PBEsol gives randomly distributed Al vacancies in cubic LiAl₃ in Pm-3m (concentration 8% on the aluminum sublattice, 5.8 per 100 sites overall) a minimum interatomic distance r_min for Li-Li pairs of 3.55 angstrom, a minimum interatomic distance r_min for Li-Al pairs of 2.72 angstrom and a minimum interatomic distance r_min for Al-Al pairs of 2.72 angstrom.